Simulation summary

Task: estimate the HSE06 ΔSCF on r²SCAN geometries result for an O dopant on a P site in InP (charge +1, atom: In with 1 O at 2.34 Å and 3 P at 2.57 Å, 2.3 Å from the defect) (remark: such values missed their lab check, which had only other elements; one k-point can split like atoms by about 0.3 eV).
Answer: In 3d XPS chemical shift relative to the defect-free host 0.72 eV

Task: estimate the PBE0-D3(BJ)//ωB97X-D3(BJ) result for the gas-phase DEA channel Ni(O2CH) + e⁻ → Ni⁻ + O2CH (remark: not checked against measurements).
Answer: Eth (thermochemical, 0 K) 2.85 eV